Calculations on the etch step (*CH2)SiF(CH3)2 + HF(g) + NH3(g) → *CH3 + NH3(g) + SiF2(CH3)2(g) (HF breaking the last Si-C back bond, with NH3 as the proton's relay) on hydroxylated (101) face of α-cristobalite (SiO₂) bearing 4.9 Q³ silanols per nm² (simulation box with 1.63 nm² in-plane area) with r2SCAN+rVV10 yield a HOMO level of the slab before the etch step (E_vac = 0) of -7.63 eV, a position of the slab's lowest empty level prior to reaction, with the vacuum level set to zero of -1.11 eV, a top of the slab's occupied states relative to vacuum at the end of the step, with any evolved gas removed of -7.99 eV and a lowest unoccupied eigenvalue of the reacted slab, referenced to the vacuum level, with no gas-phase products present of -1.36 eV.
With r2SCAN+rVV10, we obtain for the reaction Si2H6(g) → Si2H5* + H* (dissociative adsorption) at two top atoms that face each other across a trough (bare Si and bare Si) on otherwise H-terminated Si(110) (slab model with a 1.25 nm² lateral cell) a transition-state interatomic distance of the Si–Si bond made in the reaction of 3.11 angstrom, a transition-state interatomic distance of the H–Si bond made in the reaction of 2.13 angstrom, a transition-state interatomic distance of the Si–H bond broken in the reaction of 1.58 angstrom and a lower bound on ν‡ (imaginary mode, absolute value) of 426 cm⁻¹.